Calculated properties

ferroelectric orthorhombic (Pca2_1) Hf0.5Zr0.5O2(111) sandwiched between short-circuited Pt(111) electrodes (6 cation planes thick, ordered alloy, fcc Pt strained to fit the film, abrupt single-domain model, polarization counted from cubic fluorite, with W in place of all the outermost cations and 1 O added for each outermost cation at its top interface) was studied in RPBE on r2SCAN+rVV10 geometries (remark: not checked against measurements; an electrode reconstructed; sensitive to spin), where its shift in the average of the top and bottom electron barriers on switching the polarization from down to up equals -0.19 eV.